First-principles data

## orthorhombic ZnAu8Hf2 [Immm], (0 0 1) face, 12.7 Å thick film
r2SCAN results
mean distance to the nearest neighbour: 2.702 Å
distance between the film's outermost nuclei: 10.85 Å
shortest distance between two atoms: 2.616 Å